First-principles data

hybrid DFT (HSE06) run on Na2LiTlI4 (Cmmm) finished: calculated smallest direct gap = 4.063 eV
rSCAN run on KAgSnCl6 (P312) finished: calculated smallest direct gap = 2.223 eV